With r²SCAN+D3(BJ), we obtain for Cs3NbSe3Te in R3m a conduction-band effective mass of 1.18 m_e.

With DFT (PBEsol), we obtain for Ba2AsTaO6 in Fm-3m a conduction-band effective mass of 0.67 m_e.

With DFT-LDA, we obtain for monoclinic K3Al2GaSb3H3 in Cm, no. 8 (remark: doubtful) a conduction-band effective mass of 0.12 m_e.

Calculations on hexagonal YScCO in P63mc, no. 186 with r2SCAN meta-GGA yield a conduction-band effective mass of 0.82 m_e.

With DFT (PBEsol), we obtain for tetragonal FrBa2F5 in I4/mmm, no. 139 a conduction-band effective mass of 0.44 m_e.

Calculations on Cu4Zn2Si2SeS7 in Pm with TM yield a conduction-band effective mass of 0.22 m_e.

With SCAN, we obtain for tetragonal ZnInAlTe4 in I-4, no. 82 (remark: doubtful) a conduction-band effective mass of 0.16 m_e.

With DFT (PBEsol), we obtain for rhombohedral CdIn2GeO6 in R-3, no. 148 a conduction-band effective mass of 0.17 m_e.

Calculations on orthorhombic Ba4SeTe3 in Cmmm, no. 65 with r2SCAN meta-GGA (remark: doubtful) yield a conduction-band effective mass of 0.39 m_e.

With r2SCAN meta-GGA, we obtain for K2TaSCl5 in I4mm (remark: doubtful) a conduction-band effective mass of 1.50 m_e.

With SCAN, we obtain for SrAg2Se2 in P-3m1 a conduction-band effective mass of 0.13 m_e.

Calculations on orthorhombic Sc2AlN3 in Cmcm, no. 63 with HISS+SOC yield a conduction-band effective mass of 0.35 m_e.